DFT results

At the DFT-PBEsol level, the (100) facet of LaY4As5 (space group No. 12) (t_film = 11.9 Å) shows a γ_surf of 1.7 J m⁻².